{"compound": "CrHS2", "space_group": "I41md", "method": "PBE", "largest local moment [μB]": 2.67, "saturation magnetisation μ_0M_s [T]": 0.53, "magnetic energy difference ΔE = E_other − E_FM (lowest-energy other order) [meV per magnetic atom]": 18}
{"compound": "RbCoO2", "space_group": "#63", "method": "r2SCAN+rVV10", "heat of formation [eV atom⁻¹]": -1.4}